TlSmP2Se6 (space group P21)
functional: r²SCAN+rVV10 and r²SCAN
remark: signs depend on the cell's orientation
piezoelectric strain coefficient (d34): -3.0 pC/N
piezoelectric strain coefficient (d36): -0.1 pC/N

S4I2O15 (space group P1)
functional: r²SCAN+rVV10 and r²SCAN
remark: signs depend on the cell's orientation
piezoelectric strain coefficient (d31): -1.6 pC/N
piezoelectric strain coefficient (d32): 2.8 pC/N
piezoelectric strain coefficient (d33): -1.0 pC/N
piezoelectric strain coefficient (d34): -5.0 pC/N
piezoelectric strain coefficient (d35): 1.4 pC/N
piezoelectric strain coefficient (d36): -7.8 pC/N